Crystal & Symmetry & System & Method & Remark & Result \\
\hline
InAl$_{4}$P$_{4}$Sb & #44 & - & r2SCAN+D3(BJ) & - & electron effective mass 0.38 electron masses \\
RbSr2TaO5 & Immm & (100) surface, 8.0 Å film & optB86b-vdW & - & ionization energy 3.7 eV \\
ScHCl & #166 & neutral vacant chlorine site, 24-atom cell, from the pure elements & vdW-DF3-opt2 & doubtful: it includes the strain energy of another functional's geometry & formation energy 4.4 eV \\
Pt$_{4}$SSe$_{7}$ & #156 & neutral lithium in an interstitial position, 36-atom cell & r2SCAN+D3(BJ) & - & density of states within about 0.4 eV of the Fermi level 0.280 states/eV per atom \\
Cd$_{4}$ZnS$_{4}$Te & #160 & - & DFT (PBEsol) & - & volume 25 Å³ per atom \\
La$_{3}$Pt$_{2}$NiSn$_{3}$ & - & slab model of the (10-10) surface, about 13 Å thick (on the ordered crystal's own axes) & DFT (PBEsol) & - & lattice constant a 4.077 Å; lattice constant b 7.588 Å; mean distance to the nearest neighbour 2.843 Å; height between the outermost atoms 11.63 Å \\
Y$_{4}$RuPt$_{3}$ & #123 & - & r2SCAN meta-GGA & - & lattice constant a 3.455 Å; lattice constant c 13.87 Å \\
La6BiSe5 & C2/m & (010) surface, 19.5 Å film & HSE12s & - & calculated band gap 0.0 eV \\
(0001)-oriented 1T-Li$_{2}$NiO$_{2}$ surface & - & 14.8 Å film & PBEsol+U & - & electron affinity 0.4 eV \\
D022 TaPd$_{3}$ & - & tantalum-site titanium, 1 in 9 & DFT (PBEsol) & - & density of states within about 0.4 eV of the Fermi level 0.400 states/eV per atom \\
Cd$_{6}$Se$_{5}$Te & #25 & neutral oxygen in an interstitial position, 24-atom cell & DSH & - & calculated widest gap near the Fermi level 1.763 eV; calculated gap between filled and empty levels 1.763 eV \\
rock-salt ThC & Fm-3m & (001) surface, 5.3 Å film & DFT (PBEsol) & - & work function 2.6 eV \\